Computed values

Within r2SCAN+rVV10, the etch step *NiBr + *Br → NiBr2(g) (the Ni is an adatom, and takes Br from the terrace) on Br-covered NiAl(110) (1.1 Br/nm² on the terrace) (0.92 nm² cell) is found to have an interatomic Ni-Br distance in the activated complex (bond made by the reaction) of 2.80 Å, an Al-Br separation at the saddle point (bond broken in the reaction) of 2.62 Å, a Ni-Br interatomic distance at the saddle point, shorter of two bonds the reaction breaks of 2.77 Å, a Ni–Br distance at the saddle point, longer of two bonds broken by the reaction of 4.05 Å and a lower bound on the imaginary frequency of the transition state of 60 cm⁻¹.